Relaxed structures from a DFT study of an adlayer of CuCp on Al/Cu-terminated η2-CuAl(001) (axes b < c < a)

They can include metastable forms and reference structures, such as a clean host or a free molecule. Learned potentials proposed many of the starting structures, and made any amorphous part.

A slab (Al72C10Cu68H10), relaxed in rev-vdW-DF2 with the first 96 atoms held:
160
Lattice="12.7364 0 0 -3.9308 11.6078 0 0 0 30" pbc="T T F"
Al 2.988 1.012 6
Al 9.356 1.012 6
Cu 0.957 2.48 6.026
Cu 7.325 2.48 6.026
Al 1.677 4.881 6
Al 8.045 4.881 6
Cu -0.354 6.35 6.026
Cu 6.015 6.35 6.026
Al 0.367 8.75 6
Al 6.735 8.75 6
Cu -1.664 10.219 6.026
Cu 4.704 10.219 6.026
Al 0.236 0.08 6.053
Al 6.604 0.08 6.053
Al -1.074 3.949 6.053
Al 5.294 3.949 6.053
Al -2.385 7.819 6.053
Al 3.984 7.819 6.053
Cu 3.058 3.192 7.314
Cu 9.426 3.192 7.314
Cu 1.748 7.061 7.314
Cu 8.116 7.061 7.314
Cu 0.438 10.931 7.314
Cu 6.806 10.931 7.314
Cu 5.284 1.789 7.399
Cu 11.652 1.789 7.399
Cu 3.973 5.659 7.399
Cu 10.341 5.659 7.399
Cu 2.663 9.528 7.399
Cu 9.031 9.528 7.399
Al 0.909 2.464 8.638
Al 7.277 2.464 8.638
Al -0.401 6.334 8.638
Al 5.967 6.334 8.638
Al -1.711 10.203 8.638
Al 4.657 10.203 8.638
Al 3.487 1.181 8.86
Al 9.855 1.181 8.86
Al 2.177 5.05 8.86
Al 8.545 5.05 8.86
Al 0.866 8.919 8.86
Al 7.235 8.919 8.86
Al 4.754 3.767 9.083
Al 11.123 3.767 9.083
Al 3.444 7.636 9.083
Al 9.812 7.636 9.083
Al 2.134 11.505 9.083
Al 8.502 11.505 9.083
Cu 1.69 0.572 10.321
Cu 8.059 0.572 10.321
Cu 0.38 4.442 10.321
Cu 6.748 4.442 10.321
Cu -0.93 8.311 10.321
Cu 5.438 8.311 10.321
Cu 2.605 3.039 10.406
Cu 8.974 3.039 10.406
Cu 1.295 6.908 10.406
Cu 7.663 6.908 10.406
Cu -0.015 10.777 10.406
Cu 6.353 10.777 10.406
Al 3.986 1.35 11.72
Al 10.354 1.35 11.72
Al 0.37 2.282 11.668
Al 6.738 2.282 11.668
Cu 4.707 3.75 11.694
Cu 11.075 3.75 11.694
Al 2.676 5.219 11.72
Al 9.044 5.219 11.72
Al -0.941 6.151 11.668
Al 5.427 6.151 11.668
Cu 3.397 7.62 11.694
Cu 9.765 7.62 11.694
Al 1.366 9.088 11.72
Al 7.734 9.088 11.72
Al -2.251 10.02 11.668
Al 4.117 10.02 11.668
Cu 2.086 11.489 11.694
Cu 8.455 11.489 11.694
Cu 1.75 0.593 12.982
Cu 8.119 0.593 12.982
Cu 0.44 4.462 12.982
Cu 6.808 4.462 12.982
Cu -0.87 8.331 12.982
Cu 5.498 8.331 12.982
Cu 2.666 3.059 13.067
Cu 9.034 3.059 13.067
Cu 1.355 6.928 13.067
Cu 7.723 6.928 13.067
Cu 0.045 10.798 13.067
Cu 6.413 10.798 13.067
Al 4.659 3.734 14.305
Al 11.028 3.734 14.305
Al 3.349 7.604 14.305
Al 9.717 7.604 14.305
Al 2.039 11.473 14.305
Al 8.407 11.473 14.305
Al 0.843 2.439 14.535
Al 7.211 2.439 14.535
Al -0.437 6.315 14.559
Al 5.931 6.315 14.559
Al -1.761 10.191 14.552
Al 4.607 10.191 14.551
Al 3.425 1.179 14.775
Al 9.793 1.179 14.776
Al 2.125 5.008 14.764
Al 8.493 5.008 14.763
Al 0.809 8.905 14.768
Al 7.178 8.906 14.767
Cu 4.125 5.706 16.035
Cu 10.494 5.706 16.036
Cu 5.444 1.851 16.075
Cu 11.812 1.851 16.075
Cu -1.364 8.158 16.12
Cu 5.004 8.158 16.119
Cu 2.816 9.579 16.052
Cu 9.185 9.578 16.053
Cu 1.228 0.415 16.189
Cu 7.596 0.414 16.189
Cu -0.077 4.296 16.185
Cu 6.291 4.295 16.184
Al 4.018 3.526 17.171
Al 10.386 3.526 17.171
Al 1.397 11.261 17.17
Al 7.765 11.261 17.169
Cu 3.346 1.137 17.299
Cu 9.715 1.137 17.299
Al 1.36 2.626 17.301
Al 7.728 2.625 17.3
Cu 2.051 5.019 17.292
Cu 8.419 5.017 17.289
Al 0.083 6.477 17.334
Al 6.452 6.476 17.331
Al 2.805 7.404 17.283
Al 9.174 7.402 17.284
Cu 0.766 8.87 17.3
Cu 7.136 8.87 17.297
Al -1.263 10.368 17.327
Al 5.105 10.367 17.327
Cu -1.264 8.188 18.661
Cu 5.112 8.185 18.66
H 8.875 7.369 19.916
H 2.491 7.52 19.931
C 9.89 7.713 20.111
C 3.527 7.796 20.125
H -3.085 9.948 20.219
H 4.55 5.806 20.338
C -2.447 9.073 20.332
C 4.012 9.128 20.349
H 3.426 10.04 20.257
H -1.705 5.791 20.355
C -1.718 6.878 20.403
C 4.603 6.891 20.398
C -0.645 7.719 20.815
C 5.732 7.661 20.802
C 5.368 9.035 20.774
C -1.093 9.067 20.77
H -0.497 9.947 21.003
H 6.019 9.873 21.009
H 6.706 7.263 21.076
H 0.349 7.384 21.102

A slab (Al72C10Cu68H10), relaxed in rev-vdW-DF2 with the first 96 atoms held:
160
Lattice="12.7364 0 0 -3.9308 11.6078 0 0 0 30" pbc="T T F"
Al 2.988 1.012 6
Al 9.356 1.012 6
Cu 0.957 2.48 6.026
Cu 7.325 2.48 6.026
Al 1.677 4.881 6
Al 8.045 4.881 6
Cu -0.354 6.35 6.026
Cu 6.015 6.35 6.026
Al 0.367 8.75 6
Al 6.735 8.75 6
Cu -1.664 10.219 6.026
Cu 4.704 10.219 6.026
Al 0.236 0.08 6.053
Al 6.604 0.08 6.053
Al -1.074 3.949 6.053
Al 5.294 3.949 6.053
Al -2.385 7.819 6.053
Al 3.984 7.819 6.053
Cu 3.058 3.192 7.314
Cu 9.426 3.192 7.314
Cu 1.748 7.061 7.314
Cu 8.116 7.061 7.314
Cu 0.438 10.931 7.314
Cu 6.806 10.931 7.314
Cu 5.284 1.789 7.399
Cu 11.652 1.789 7.399
Cu 3.973 5.659 7.399
Cu 10.341 5.659 7.399
Cu 2.663 9.528 7.399
Cu 9.031 9.528 7.399
Al 0.909 2.464 8.638
Al 7.277 2.464 8.638
Al -0.401 6.334 8.638
Al 5.967 6.334 8.638
Al -1.711 10.203 8.638
Al 4.657 10.203 8.638
Al 3.487 1.181 8.86
Al 9.855 1.181 8.86
Al 2.177 5.05 8.86
Al 8.545 5.05 8.86
Al 0.866 8.919 8.86
Al 7.235 8.919 8.86
Al 4.754 3.767 9.083
Al 11.123 3.767 9.083
Al 3.444 7.636 9.083
Al 9.812 7.636 9.083
Al 2.134 11.505 9.083
Al 8.502 11.505 9.083
Cu 1.69 0.572 10.321
Cu 8.059 0.572 10.321
Cu 0.38 4.442 10.321
Cu 6.748 4.442 10.321
Cu -0.93 8.311 10.321
Cu 5.438 8.311 10.321
Cu 2.605 3.039 10.406
Cu 8.974 3.039 10.406
Cu 1.295 6.908 10.406
Cu 7.663 6.908 10.406
Cu -0.015 10.777 10.406
Cu 6.353 10.777 10.406
Al 3.986 1.35 11.72
Al 10.354 1.35 11.72
Al 0.37 2.282 11.668
Al 6.738 2.282 11.668
Cu 4.707 3.75 11.694
Cu 11.075 3.75 11.694
Al 2.676 5.219 11.72
Al 9.044 5.219 11.72
Al -0.941 6.151 11.668
Al 5.427 6.151 11.668
Cu 3.397 7.62 11.694
Cu 9.765 7.62 11.694
Al 1.366 9.088 11.72
Al 7.734 9.088 11.72
Al -2.251 10.02 11.668
Al 4.117 10.02 11.668
Cu 2.086 11.489 11.694
Cu 8.455 11.489 11.694
Cu 1.75 0.593 12.982
Cu 8.119 0.593 12.982
Cu 0.44 4.462 12.982
Cu 6.808 4.462 12.982
Cu -0.87 8.331 12.982
Cu 5.498 8.331 12.982
Cu 2.666 3.059 13.067
Cu 9.034 3.059 13.067
Cu 1.355 6.928 13.067
Cu 7.723 6.928 13.067
Cu 0.045 10.798 13.067
Cu 6.413 10.798 13.067
Al 4.659 3.734 14.305
Al 11.028 3.734 14.305
Al 3.349 7.604 14.305
Al 9.717 7.604 14.305
Al 2.039 11.473 14.305
Al 8.407 11.473 14.305
Al 7.213 2.435 14.546
Al 5.906 6.301 14.539
Al 4.591 10.186 14.53
Al 0.886 2.495 14.617
Al -0.411 6.316 14.605
Al -1.732 10.197 14.572
Al 2.144 5.047 14.727
Al 8.482 5.019 14.746
Al 0.837 8.912 14.734
Al 3.437 1.161 14.775
Al 9.804 1.16 14.776
Al 7.139 8.899 14.778
Cu 9.151 9.557 15.939
Cu 10.484 5.696 16.023
Cu 1.252 0.458 16.078
Cu 5.422 1.848 16.084
Cu 11.825 1.807 16.089
Cu 4.125 5.728 16.067
Cu -1.391 8.159 16.14
Cu 2.836 9.588 16.079
Cu 7.604 0.405 16.182
Cu -0.109 4.288 16.218
Cu 6.257 4.266 16.175
Cu 4.996 8.152 16.176
Al 3.902 3.525 17.122
Al 10.363 3.494 17.125
Al 2.648 7.38 17.142
Cu 8.378 4.961 17.246
Cu 1.963 5.065 17.215
Al 9.128 7.323 17.248
Cu 0.714 8.867 17.227
Al 1.366 11.261 17.16
Cu 9.739 1.103 17.297
Cu 3.301 1.169 17.327
Al 7.71 2.586 17.318
Al 6.407 6.46 17.32
Cu 7.122 8.837 17.333
Al 5.159 10.346 17.284
Al -1.261 10.338 17.372
Al 7.882 11.257 17.429
Al -0.163 6.48 17.567
Al 1.221 2.683 17.66
Cu 9.387 9.48 18.44
Cu 1.251 0.299 18.633
H -0.356 3.443 19.611
H 9.608 6.323 19.714
C -0.901 6.636 19.652
C 0.523 2.825 19.808
C -2.288 7.017 19.751
H -0.594 5.611 19.89
H 2.166 4.318 20.139
C -0.141 7.794 20.103
C -2.359 8.373 20.138
C 0.415 1.433 20.229
H 0.943 7.83 20.202
H 12.207 0.904 20.346
C 1.786 3.307 20.285
C -1.011 8.835 20.358
H 9.475 8.845 20.551
H -0.73 9.843 20.66
C 1.648 1.091 20.842
C 2.482 2.242 20.856
H 3.504 2.274 21.229
H 1.872 0.138 21.32

A slab (Al72C10Cu68H10), relaxed in rev-vdW-DF2 with the first 96 atoms held:
160
Lattice="12.7364 0 0 -3.9308 11.6078 0 0 0 30" pbc="T T F"
Al 2.988 1.012 6
Al 9.356 1.012 6
Cu 0.957 2.48 6.026
Cu 7.325 2.48 6.026
Al 1.677 4.881 6
Al 8.045 4.881 6
Cu -0.354 6.35 6.026
Cu 6.015 6.35 6.026
Al 0.367 8.75 6
Al 6.735 8.75 6
Cu -1.664 10.219 6.026
Cu 4.704 10.219 6.026
Al 0.236 0.08 6.053
Al 6.604 0.08 6.053
Al -1.074 3.949 6.053
Al 5.294 3.949 6.053
Al -2.385 7.819 6.053
Al 3.984 7.819 6.053
Cu 3.058 3.192 7.314
Cu 9.426 3.192 7.314
Cu 1.748 7.061 7.314
Cu 8.116 7.061 7.314
Cu 0.438 10.931 7.314
Cu 6.806 10.931 7.314
Cu 5.284 1.789 7.399
Cu 11.652 1.789 7.399
Cu 3.973 5.659 7.399
Cu 10.341 5.659 7.399
Cu 2.663 9.528 7.399
Cu 9.031 9.528 7.399
Al 0.909 2.464 8.638
Al 7.277 2.464 8.638
Al -0.401 6.334 8.638
Al 5.967 6.334 8.638
Al -1.711 10.203 8.638
Al 4.657 10.203 8.638
Al 3.487 1.181 8.86
Al 9.855 1.181 8.86
Al 2.177 5.05 8.86
Al 8.545 5.05 8.86
Al 0.866 8.919 8.86
Al 7.235 8.919 8.86
Al 4.754 3.767 9.083
Al 11.123 3.767 9.083
Al 3.444 7.636 9.083
Al 9.812 7.636 9.083
Al 2.134 11.505 9.083
Al 8.502 11.505 9.083
Cu 1.69 0.572 10.321
Cu 8.059 0.572 10.321
Cu 0.38 4.442 10.321
Cu 6.748 4.442 10.321
Cu -0.93 8.311 10.321
Cu 5.438 8.311 10.321
Cu 2.605 3.039 10.406
Cu 8.974 3.039 10.406
Cu 1.295 6.908 10.406
Cu 7.663 6.908 10.406
Cu -0.015 10.777 10.406
Cu 6.353 10.777 10.406
Al 3.986 1.35 11.72
Al 10.354 1.35 11.72
Al 0.37 2.282 11.668
Al 6.738 2.282 11.668
Cu 4.707 3.75 11.694
Cu 11.075 3.75 11.694
Al 2.676 5.219 11.72
Al 9.044 5.219 11.72
Al -0.941 6.151 11.668
Al 5.427 6.151 11.668
Cu 3.397 7.62 11.694
Cu 9.765 7.62 11.694
Al 1.366 9.088 11.72
Al 7.734 9.088 11.72
Al -2.251 10.02 11.668
Al 4.117 10.02 11.668
Cu 2.086 11.489 11.694
Cu 8.455 11.489 11.694
Cu 1.75 0.593 12.982
Cu 8.119 0.593 12.982
Cu 0.44 4.462 12.982
Cu 6.808 4.462 12.982
Cu -0.87 8.331 12.982
Cu 5.498 8.331 12.982
Cu 2.666 3.059 13.067
Cu 9.034 3.059 13.067
Cu 1.355 6.928 13.067
Cu 7.723 6.928 13.067
Cu 0.045 10.798 13.067
Cu 6.413 10.798 13.067
Al 4.659 3.734 14.305
Al 11.028 3.734 14.305
Al 3.349 7.604 14.305
Al 9.717 7.604 14.305
Al 2.039 11.473 14.305
Al 8.407 11.473 14.305
Al 0.865 2.442 14.55
Al 7.217 2.44 14.543
Al -1.778 10.18 14.54
Al -0.441 6.321 14.557
Al 5.922 6.313 14.552
Al 4.612 10.189 14.552
Al 3.435 1.146 14.776
Al 9.793 1.173 14.763
Al 2.124 5.028 14.763
Al 8.487 5.019 14.767
Al 0.799 8.922 14.766
Al 7.183 8.902 14.777
Cu 11.803 1.843 16.036
Cu 4.128 5.704 16.049
Cu 10.492 5.705 16.035
Cu 2.813 9.585 16.035
Cu 5.445 1.839 16.073
Cu -0.055 4.297 16.119
Cu 4.999 8.159 16.12
Cu 9.196 9.58 16.09
Cu 1.227 0.416 16.19
Cu 7.603 0.418 16.186
Cu 6.294 4.281 16.188
Cu -1.383 8.146 16.186
Al 4.025 3.51 17.177
Al 9.088 7.366 17.174
Al 1.401 11.249 17.169
Al 7.763 11.272 17.173
Cu 3.347 1.129 17.3
Cu 9.728 1.148 17.288
Al 1.361 2.602 17.331
Al 7.758 2.623 17.302
Al 10.477 3.545 17.276
Cu 2.069 5.02 17.291
Cu 8.428 4.991 17.298
Al 0.073 6.513 17.327
Al 6.428 6.458 17.331
Al 2.793 7.425 17.273
Cu 0.75 8.867 17.293
Cu 7.117 8.876 17.305
Al -1.255 10.346 17.306
Al 5.098 10.376 17.333
Cu 0.034 4.346 18.656
Cu 5.076 8.196 18.652
H 10.466 3.033 20.008
H 2.788 6.817 19.973
C 11.388 3.588 20.178
C 3.707 7.371 20.16
H 5.239 5.731 20.329
H 10.694 5.722 20.257
H 3.007 9.501 20.306
H 0.177 1.95 20.408
C -0.058 3.012 20.427
C -1.235 5.001 20.364
C 5 6.792 20.381
C 3.818 8.78 20.385
C 0.11 5.289 20.739
C 0.831 4.065 20.784
C 5.891 7.838 20.756
C 5.167 9.061 20.752
H 0.51 6.279 20.947
H 1.886 3.952 21.023
H 6.949 7.723 20.977
H 5.573 10.045 20.972

A slab (Al72C15Cu69H15), relaxed in rev-vdW-DF2 with the first 96 atoms held:
171
Lattice="12.7364 0 0 -3.9308 11.6078 0 0 0 30" pbc="T T F"
Al 2.988 1.012 6
Al 9.356 1.012 6
Cu 0.957 2.48 6.026
Cu 7.325 2.48 6.026
Al 1.677 4.881 6
Al 8.045 4.881 6
Cu -0.354 6.35 6.026
Cu 6.015 6.35 6.026
Al 0.367 8.75 6
Al 6.735 8.75 6
Cu -1.664 10.219 6.026
Cu 4.704 10.219 6.026
Al 0.236 0.08 6.053
Al 6.604 0.08 6.053
Al -1.074 3.949 6.053
Al 5.294 3.949 6.053
Al -2.385 7.819 6.053
Al 3.984 7.819 6.053
Cu 3.058 3.192 7.314
Cu 9.426 3.192 7.314
Cu 1.748 7.061 7.314
Cu 8.116 7.061 7.314
Cu 0.438 10.931 7.314
Cu 6.806 10.931 7.314
Cu 5.284 1.789 7.399
Cu 11.652 1.789 7.399
Cu 3.973 5.659 7.399
Cu 10.341 5.659 7.399
Cu 2.663 9.528 7.399
Cu 9.031 9.528 7.399
Al 0.909 2.464 8.638
Al 7.277 2.464 8.638
Al -0.401 6.334 8.638
Al 5.967 6.334 8.638
Al -1.711 10.203 8.638
Al 4.657 10.203 8.638
Al 3.487 1.181 8.86
Al 9.855 1.181 8.86
Al 2.177 5.05 8.86
Al 8.545 5.05 8.86
Al 0.866 8.919 8.86
Al 7.235 8.919 8.86
Al 4.754 3.767 9.083
Al 11.123 3.767 9.083
Al 3.444 7.636 9.083
Al 9.812 7.636 9.083
Al 2.134 11.505 9.083
Al 8.502 11.505 9.083
Cu 1.69 0.572 10.321
Cu 8.059 0.572 10.321
Cu 0.38 4.442 10.321
Cu 6.748 4.442 10.321
Cu -0.93 8.311 10.321
Cu 5.438 8.311 10.321
Cu 2.605 3.039 10.406
Cu 8.974 3.039 10.406
Cu 1.295 6.908 10.406
Cu 7.663 6.908 10.406
Cu -0.015 10.777 10.406
Cu 6.353 10.777 10.406
Al 3.986 1.35 11.72
Al 10.354 1.35 11.72
Al 0.37 2.282 11.668
Al 6.738 2.282 11.668
Cu 4.707 3.75 11.694
Cu 11.075 3.75 11.694
Al 2.676 5.219 11.72
Al 9.044 5.219 11.72
Al -0.941 6.151 11.668
Al 5.427 6.151 11.668
Cu 3.397 7.62 11.694
Cu 9.765 7.62 11.694
Al 1.366 9.088 11.72
Al 7.734 9.088 11.72
Al -2.251 10.02 11.668
Al 4.117 10.02 11.668
Cu 2.086 11.489 11.694
Cu 8.455 11.489 11.694
Cu 1.75 0.593 12.982
Cu 8.119 0.593 12.982
Cu 0.44 4.462 12.982
Cu 6.808 4.462 12.982
Cu -0.87 8.331 12.982
Cu 5.498 8.331 12.982
Cu 2.666 3.059 13.067
Cu 9.034 3.059 13.067
Cu 1.355 6.928 13.067
Cu 7.723 6.928 13.067
Cu 0.045 10.798 13.067
Cu 6.413 10.798 13.067
Al 4.659 3.734 14.305
Al 11.028 3.734 14.305
Al 3.349 7.604 14.305
Al 9.717 7.604 14.305
Al 2.039 11.473 14.305
Al 8.407 11.473 14.305
Al 0.832 2.433 14.526
Al 7.224 2.431 14.523
Al 5.934 6.319 14.538
Al 4.593 10.196 14.525
Al -0.469 6.34 14.551
Al -1.744 10.159 14.567
Al 3.436 1.174 14.761
Al 9.826 1.173 14.753
Al 2.124 5.023 14.762
Al 8.49 5.014 14.761
Al 0.794 8.889 14.798
Al 7.17 8.914 14.755
Cu 10.503 5.624 16.047
Cu 4.146 5.717 16.037
Cu 9.137 9.651 16.03
Cu 1.26 0.427 16.101
Cu 7.611 0.419 16.146
Cu 5.457 1.848 16.067
Cu 11.829 1.85 16.146
Cu -0.047 4.284 16.114
Cu 6.329 4.277 16.111
Cu 5.007 8.188 16.111
Cu 2.834 9.586 16.074
Cu -1.466 8.139 16.352
Al 8.875 7.321 16.957
Cu 9.744 1.143 17.243
Al 7.797 2.617 17.247
Al 4.061 3.503 17.211
Al 2.731 7.412 17.212
Al 1.407 11.265 17.174
Cu 3.36 1.148 17.282
Al 1.362 2.602 17.276
Cu 2.05 4.982 17.277
Cu 8.403 4.972 17.308
Al 0.105 6.478 17.294
Cu 0.739 8.883 17.296
Cu 7.073 8.902 17.309
Al 5.163 10.397 17.253
Al 6.318 6.454 17.359
Al -1.255 10.395 17.351
Al 10.532 3.545 17.576
Al 7.908 11.332 17.571
Cu -2.144 6.37 18.411
Cu 9.53 9.162 18.427
Cu 4.104 5.693 18.572
H -0.256 1.04 19.701
C 10.963 3.716 19.735
C 8.458 11.559 19.719
H 11.523 2.781 19.818
H -0.034 5.147 19.839
C -1.109 4.996 19.926
H 6.525 6.657 20.045
C -3.11 10.723 19.97
H -2.086 11.095 19.971
C 5.513 6.27 20.162
H 8.882 3.089 20.337
C 9.635 3.874 20.299
H 5.836 4.051 20.324
C 4.327 7.06 20.331
H 4.271 8.145 20.262
C 7.333 10.857 20.294
H 6.308 11.224 20.292
C 5.154 4.897 20.367
C 10.696 5.901 20.488
C 3.256 6.178 20.642
C 9.175 9.519 20.565
C 3.763 4.847 20.662
C 9.464 5.186 20.706
C 7.755 9.616 20.746
H 3.184 3.945 20.848
H 2.223 6.471 20.814
H -1.789 6.883 20.889
H -2.922 8.748 20.992
H 8.55 5.62 21.109
H 7.118 8.835 21.159

A slab (Al72C15Cu69H15), relaxed in rev-vdW-DF2 with the first 96 atoms held:
171
Lattice="12.7364 0 0 -3.9308 11.6078 0 0 0 30" pbc="T T F"
Al 2.988 1.012 6
Al 9.356 1.012 6
Cu 0.957 2.48 6.026
Cu 7.325 2.48 6.026
Al 1.677 4.881 6
Al 8.045 4.881 6
Cu -0.354 6.35 6.026
Cu 6.015 6.35 6.026
Al 0.367 8.75 6
Al 6.735 8.75 6
Cu -1.664 10.219 6.026
Cu 4.704 10.219 6.026
Al 0.236 0.08 6.053
Al 6.604 0.08 6.053
Al -1.074 3.949 6.053
Al 5.294 3.949 6.053
Al -2.385 7.819 6.053
Al 3.984 7.819 6.053
Cu 3.058 3.192 7.314
Cu 9.426 3.192 7.314
Cu 1.748 7.061 7.314
Cu 8.116 7.061 7.314
Cu 0.438 10.931 7.314
Cu 6.806 10.931 7.314
Cu 5.284 1.789 7.399
Cu 11.652 1.789 7.399
Cu 3.973 5.659 7.399
Cu 10.341 5.659 7.399
Cu 2.663 9.528 7.399
Cu 9.031 9.528 7.399
Al 0.909 2.464 8.638
Al 7.277 2.464 8.638
Al -0.401 6.334 8.638
Al 5.967 6.334 8.638
Al -1.711 10.203 8.638
Al 4.657 10.203 8.638
Al 3.487 1.181 8.86
Al 9.855 1.181 8.86
Al 2.177 5.05 8.86
Al 8.545 5.05 8.86
Al 0.866 8.919 8.86
Al 7.235 8.919 8.86
Al 4.754 3.767 9.083
Al 11.123 3.767 9.083
Al 3.444 7.636 9.083
Al 9.812 7.636 9.083
Al 2.134 11.505 9.083
Al 8.502 11.505 9.083
Cu 1.69 0.572 10.321
Cu 8.059 0.572 10.321
Cu 0.38 4.442 10.321
Cu 6.748 4.442 10.321
Cu -0.93 8.311 10.321
Cu 5.438 8.311 10.321
Cu 2.605 3.039 10.406
Cu 8.974 3.039 10.406
Cu 1.295 6.908 10.406
Cu 7.663 6.908 10.406
Cu -0.015 10.777 10.406
Cu 6.353 10.777 10.406
Al 3.986 1.35 11.72
Al 10.354 1.35 11.72
Al 0.37 2.282 11.668
Al 6.738 2.282 11.668
Cu 4.707 3.75 11.694
Cu 11.075 3.75 11.694
Al 2.676 5.219 11.72
Al 9.044 5.219 11.72
Al -0.941 6.151 11.668
Al 5.427 6.151 11.668
Cu 3.397 7.62 11.694
Cu 9.765 7.62 11.694
Al 1.366 9.088 11.72
Al 7.734 9.088 11.72
Al -2.251 10.02 11.668
Al 4.117 10.02 11.668
Cu 2.086 11.489 11.694
Cu 8.455 11.489 11.694
Cu 1.75 0.593 12.982
Cu 8.119 0.593 12.982
Cu 0.44 4.462 12.982
Cu 6.808 4.462 12.982
Cu -0.87 8.331 12.982
Cu 5.498 8.331 12.982
Cu 2.666 3.059 13.067
Cu 9.034 3.059 13.067
Cu 1.355 6.928 13.067
Cu 7.723 6.928 13.067
Cu 0.045 10.798 13.067
Cu 6.413 10.798 13.067
Al 4.659 3.734 14.305
Al 11.028 3.734 14.305
Al 3.349 7.604 14.305
Al 9.717 7.604 14.305
Al 2.039 11.473 14.305
Al 8.407 11.473 14.305
Al -0.454 6.316 14.547
Al -1.783 10.18 14.534
Al 4.618 10.187 14.548
Al 0.868 2.444 14.555
Al 7.24 2.459 14.556
Al 5.927 6.311 14.551
Al 9.81 1.161 14.75
Al 3.432 1.141 14.764
Al 2.118 5.034 14.766
Al 8.491 5.036 14.769
Al 0.793 8.914 14.776
Al 7.193 8.906 14.759
Cu 5.441 1.829 16.036
Cu 11.803 1.83 16.039
Cu 2.821 9.587 16.044
Cu 7.622 0.441 16.125
Cu -0.055 4.281 16.121
Cu 6.312 4.288 16.137
Cu 4.128 5.715 16.053
Cu 10.495 5.71 16.057
Cu 5.002 8.151 16.13
Cu 9.189 9.594 16.079
Cu 1.23 0.43 16.181
Cu -1.397 8.153 16.199
Al 2.732 7.38 17.208
Al 9.066 7.393 17.17
Al 1.406 11.286 17.207
Al 7.748 11.257 17.182
Cu 3.361 1.148 17.296
Cu 9.721 1.137 17.284
Al 1.391 2.604 17.336
Al 7.754 2.596 17.34
Al 4.108 3.529 17.258
Al 10.475 3.525 17.278
Cu 2.077 5.001 17.301
Cu 8.442 4.999 17.298
Al 0.052 6.487 17.318
Al 6.405 6.504 17.339
Cu 0.708 8.868 17.3
Cu 7.083 8.879 17.285
Al -1.265 10.374 17.298
Al 5.057 10.345 17.353
Cu 2.813 9.593 18.563
Cu 0.049 4.312 18.663
Cu 6.407 4.313 18.673
H 10.187 3.642 19.968
H 3.854 4.861 20.051
H 4.828 2.34 20.187
C 11.228 3.905 20.153
H 5.217 9.346 20.24
H 7.837 0.103 20.282
H -0.5 1.901 20.296
C 5.399 3.254 20.337
C 4.886 4.585 20.264
H -1.584 6.145 20.34
C 4.139 9.478 20.313
C -0.436 2.983 20.382
C -1.006 5.225 20.401
C 3.446 10.728 20.361
H 3.382 7.369 20.498
C 3.168 8.435 20.454
C 2.057 10.454 20.531
C 5.961 5.486 20.55
H 5.89 6.57 20.604
C 1.888 9.043 20.598
H 1.263 11.195 20.608
C 6.788 3.339 20.674
H 0.941 8.522 20.712
H 7.457 2.495 20.831
C 0.709 3.731 20.783
C 7.126 4.712 20.816
C 0.357 5.108 20.798
H 1.687 3.318 21.017
H 1.02 5.933 21.048
H 8.108 5.106 21.07
